At the v2-sregTM level, PtCoO2 (R-3m) (-1.2% biaxial strain in the (0001) plane) shows a mean Fermi velocity ⟨vF⟩ of 6.629 10⁵ m/s. At the vdW-DF-cx level, BaNi2P4 (Immm) shows a volume of 17.6 Å^3/atom. At the r2SCAN+rVV10 level, Mg3VO4 (P2/c) (-2.4% biaxial strain in the (100) plane) shows a volume of 9.0 Å^3/atom. According to r2SCAN+rVV10, NiPt2Ag3Bi6 (#148) has an electronic DOS in a window of about ±0.4 eV centered on the Fermi energy of 0.354 states/eV per atom and a ΔH_mix relative to PtAgBi2 (P-3m1) and NiAgBi2 (P-3m1) of 1.273 meV per atom. According to r²SCAN, Ta5Cu (Cmmm) has a volume of 17.1 Å^3/atom. According to WC, In2PtAg (#123) (remark: doubtful: it relaxed to a cell whose proportions differ from the given one's by over 8%) has a lowest Γ-point phonon frequency excluding acoustic modes (imaginary reported as negative) of 69.76 cm^-1. According to PET-OMat-S (machine-learned potential), Ta5Fe (P4/mmm) has a formation energy per atom of -0.04 eV/atom. At the GGA-PBEsol level, Hf2Ta3NbN6 (#187) shows an electronic DOS in a window of about ±0.4 eV centered on the Fermi energy of 0.265 states/eV per atom, a polycrystalline shear modulus in the Voigt-Reuss-Hill approximation of 200.0 GPa, a Young's modulus E in the Hill approximation of 498.6 GPa, an elastic stiffness c11 of 615.9 GPa, an elastic stiffness c12 of 201.6 GPa and an elastic stiffness c13 of 166.2 GPa. According to r²SCAN, Hg2SnPbAs4 (#121) (in the unit cell of Hg2SnGeAs4) has an electronic DOS in a window of about ±0.2 eV centered on the Fermi energy of 0.102 states/eV per atom. At the r²SCAN level, FeCo2AlC (#123) ((100)-plane biaxial strain: +1%) shows a c lattice constant of 3.762 angstrom, a calculated density of 6.614 g cm⁻³, a mean distance to the closest neighbouring atom of 2.034 angstrom, a shortest Co–X distance (X in the first shell) of 1.869 angstrom, a maximum distance from Co to its first-shell neighbors of 1.898 angstrom and a strain along the (100) plane normal of -0.547 %. At the revPBE0 level, Sn2As2Te5 (#164) ((0001)-plane biaxial strain: +1%) (remark: doubtful) shows a computed band gap of 0.76 eV. At the HSE level, Li2MgGeTe4 (#82) ((001)-plane biaxial strain: +1%) shows a computed smallest direct gap of 2.145 eV.